{"formula": "tetragonal Mg₂LaZn₂ (100)", "sg": "No. 139", "case": "8.6 Å film", "xc": "DFT-HSE06", "work function φ [eV]": 3.3}
{"formula": "monoclinic La₂Pd₃PtAgGa₃", "sg": "No. 8", "xc": "DFT-PBEsol", "average DOS within approximately ±0.4 eV of the Fermi level [states/eV per atom]": 0.583, "La₂Pd₄AgGa₃–La₂Pt₄AgGa₃ mixing energy (P-4m2 endmembers as reference) [meV per atom]": -2.122}
{"formula": "monoclinic K₂Na₂ThO₄ (001)", "sg": "No. 12", "case": "14.2 Å film", "xc": "rMS-RPBEl", "remark": "doubtful: it includes the strain energy of another functional's geometry", "surface energy γ [J m⁻²]": 0.2}
{"formula": "orthorhombic Hf₂ZrNi (001)", "sg": "No. 62", "case": "8.6 Å film", "xc": "DFT-r2SCAN", "work function φ [eV]": 3.7}
{"formula": "monoclinic Ba₂AlSiP (010)", "sg": "No. 11", "case": "13.0 Å film", "xc": "DFT-HSE06", "E_vac − E_VBM [eV]": 3.1}
{"formula": "4H-zinc sulfide", "sg": "No. 186", "case": "I(S) (site 2 of 2), 1 in 16", "xc": "DFT-r2SCAN", "remark": "doubtful: the cell, or its vacuum, may be too small for this result", "substitution energy E_sub [eV]": 3.0}
{"formula": "Sn6AsTe3S2", "sg": "C2/m", "case": "Bi substituting for Sn (site 1 of 2), 1 in 18", "xc": "DFT-HSE06", "remark": "doubtful: it includes the strain energy of another functional's geometry", "substitution energy E_sub [eV]": 0.0}
{"formula": "monoclinic ordered Mo₀.₇₅W₀.₂₅Rh₂", "sg": "No. 8", "xc": "DFT-PBEsol", "polycrystalline longitudinal sound velocity [km/s]": 6.358, "polycrystalline transverse sound velocity [km/s]": 3.522, "Debye temperature derived from elastic moduli [K]": 484.8}